Computed values

crystal  space group  system  method  average distance from Au to its 8 nearest neighbors [Å]
Sr4RhAu  Pmmn  2 + 2 superlattice  r2SCAN  3.287